Calculated properties

Formula	System	Functional	Remark	Adsorption energy before reaction (negative if bound) [eV]	Reaction energy (from the separated reactants to the product) [eV]
amorphous SiO2 with 1.4 free OH per nm²	etch step (*O)3Si(OH) + H2O(g) → (*O)2Si(OH)2 + *OH (H2O breaking the Si-O back bond), at the Si that starts bonded to O at 1.62, O at 1.63, O at 1.65 and O at 1.66 Å, whose 1.66 Å bond breaks, 1.45 nm² cell	r2SCAN+rVV10	not checked against measurements; one patch of a glass that a learned potential made; one site of one small amorphous model; the surface is metastable, as it has a lower form	-0.78	-1.78